Calculated properties

compound	functional	remark	migration barrier of the Cl_Rh–V_Rh complex [eV]
Cl migration in bulk Rh	rev-vdW-DF2	the same calculation in r2SCAN missed its lab check	2.27